Calculations on the reaction Al(Cp)* → Al* + (Cp)* on Al-terminated D023-ZrAl3(110) with optB88-vdW//rev-vdW-DF2 (remark: this method puts whole depositions too far uphill) yield a Δ_rE for separately adsorbed species of -0.07 eV. Calculations on the reaction cyclo[CCCHCHCH]* → CCHCHCHC* on Al/Cu-terminated θ-CuAl2(101) with r2SCAN+rVV10//rev-vdW-DF2 (remark: not checked against measurements) yield a Δ_rE for separately adsorbed species of 0.74 eV.